Simulation summary

crystal & symmetry & case & functional & remark & result \\
\hline
ZrNiSi & I4/mmm & - & PBEsol+DMFT & - & largest lasting moment of a d shell in the paramagnet 0.102 μB; largest instantaneous moment of a d shell 1.015 μB; mass enhancement of the quasiparticles 1.216 \\
Mn$_{2}$GaGe(110) surface & I4mm & 5.7-Å-thick slab & DFT (PBEsol) & doubtful & density of states within about 0.2 eV of the Fermi level 0.723 states/eV per atom; spin polarisation near the Fermi level 8.94 %; largest spin moment on one atom 1.712 μB \\